NpCoCsS3 (Cmcm) by r2SCAN+rVV10 → mean Bader atomic volume of cesium 35.8 Å³, mean Bader atomic volume of cobalt 13.4 Å³, mean Bader atomic volume of neptunium 18.9 Å³, mean Bader atomic volume of sulfur 29.2 Å³
ZnCu2Zr3 (Cmmm) by r²SCAN → mean Bader atomic volume of zirconium 16.2 Å³, mean Bader atomic volume of copper 19.2 Å³, mean Bader atomic volume of zinc 19.4 Å³
MoInBiO6 (P-31c) by r²SCAN → mean Bader atomic volume of bismuth 18.0 Å³, mean Bader atomic volume of indium 11.6 Å³, mean Bader atomic volume of molybdenum 8.5 Å³, mean Bader atomic volume of oxygen 14.0 Å³
IrRhNb2Ge2 (Pm) by r²SCAN → mean Bader atomic volume of niobium 14.3 Å³, mean Bader atomic volume of rhodium 19.8 Å³, mean Bader atomic volume of iridium 22.5 Å³, mean Bader atomic volume of germanium 17.6 Å³